Calculated properties

1. EuSc2O4 (space group Cmcm), species: Ti: r²SCAN energy given off on taking up solid Ti 0 eV per Ti atom, first-step titanium uptake by weight of starting material 0.0 %